{"compound": "dissociative electron ionisation of an isolated RuO(OH)₂ molecule into RuO(OH)⁺, neutral OH and 2 outgoing electrons", "method": "r2SCAN-D4//ωB97X-D3(BJ)", "remark": "not checked against measurements; a ground state's spin is unsure", "thermodynamic threshold (T = 0 K) [eV]": 12.25}
{"compound": "zinc-blende CdTe", "space_group": "F-43m", "system": "Pt on Cd's site", "method": "DD-RSH-CAM", "zero-phonon line energy E_ZPL for capture of a hole by the defect with charge -1 [eV]": 1.16, "Franck-Condon shift dFC for capture of a hole by a center of charge -1 [eV]": 0.14, "mean energy of the phonons coupled to hole capture by a centre of charge -1 [meV]": 18, "lower bound on the Huang–Rhys factor S for hole capture in charge state -1": 8.0, "classical NMP hole-capture barrier (initial charge state -1) [eV]": 1.83, "vertical emission energy for radiative hole capture by the -1 state [eV]": 1.01}
{"compound": "co-substituted orthorhombic Hf₀.₅Zr₀.₅O₂ (space group Pbcn, No. 60) with 6.25% Nb occupancy of the cation sites and 3.12% N occupancy of the anion sites", "system": "fully relaxed, single Hf₁₅Zr₁₅Nb₂O₆₂N₂ SQS", "method": "HSE06 on r2SCAN+rVV10 geometries", "remark": "not checked against measurements", "ΔE vs. Pca2_1 [meV per formula unit]": 7.8}
{"compound": "amorphous indium-zinc oxide (1:3 In:Zn)", "system": "O atom (neighbours Zn at 1.94 Å (which has 4 O), Zn at 2.05 Å (5 O), In at 2.09 Å (5 O), In at 2.24 Å (5 O); 2.53 Å from the defect) at interstitial H (charge -1; as H on metal; nearest metals Zn at 1.6 Å, Zn at 1.8 Å, In at 2.2 Å, Zn at 2.6 Å and Zn at 3.4 Å)", "method": "r²SCAN", "remark": "not checked against measurements; a learned potential made the glass; usually not the lowest form at this charge; includes a lasting rearrangement of the glass; without the cell's charged background, about 0.2 eV higher per unit of positive charge; with the core hole its sign may differ", "O 1s binding energy shift in the initial-state approximation, relative to the O mean in the pristine film [eV]": 0.09, "initial-state ΔBE(O 1s) vs. the same atom without the defect [eV]": -0.30}
{"compound": "amorphous indium-gallium oxide (1:1 In:Ga)", "system": "O atom (bonded to 3 In and 1 Ga at 1.94 to 2.44 Å), non-defective cell, melt-quench realization 2", "method": "r²SCAN", "remark": "such values missed their lab check; a learned potential made the glass", "¹⁷O C_Q [MHz]": 3.62, "ηQ": 0.88}
{"compound": "a-SiO₂ with an OH site density of 4.1 sites/nm²", "system": "reaction O-H* + LaCp3 → O-La(C5H5)2* + CpH (LaCp3 = tris(cyclopentadienyl)lanthanum), 1.45 nm² of surface per supercell", "method": "optB88-vdW//r2SCAN+rVV10", "remark": "r2SCAN+rVV10 missed its lab check on barriers; one patch of a glass that a learned potential made; the slab has a lower form", "activation barrier from the adsorbed state [eV]": 0.62, "TS energy relative to separated reactants [eV]": -1.14}
{"compound": "reactant complex of the gas-phase oxidative addition Rh(acac)(CO) + NH3 → RhH(acac)(NH2)(CO)", "system": "singlet; acac: acetylacetonate", "method": "PW6B95-D3(BJ)//ωB97X-D3(BJ)", "remark": "not checked against measurements", "relative enthalpy at 298 K (vs. separated reactants) [kJ mol⁻¹]": -152.9}
{"compound": "gaseous FCN", "system": "name: cyanogen fluoride", "method": "B2GP-PLYP-D3(BJ)//ωB97X-D3(BJ)", "remark": "not checked against measurements", "vertical photodetachment energy of the anion [eV]": 2.41}